| crystal | space group | system | theory | DOS near EF (about ±0.4 eV) [states/eV per atom] |
|---|---|---|---|---|
| NbMn4P2 | P4_2/mnm | - | vdW-DF2 | 0.967 |
| TaIr | P4/mmm | neutral H interstitial, 32-atom cell | rVV10 | 0.710 |